Calculated properties

amorphous InGaZnO4 (cooled at 270 K/ps), O atom (neighbours Zn at 1.97 Å (which has 4 O), In at 2.07 Å (5 O), Zn at 2.07 Å (4 O), In at 2.20 Å (5 O)), defect-free, quenched sample 5 by DFT (r2SCAN) (remark: not checked against measurements; a learned potential made the glass) => O 1s XPS binding energy shift (initial-state approximation) referenced to the mean of all O sites in the defect-free film 0.61 eV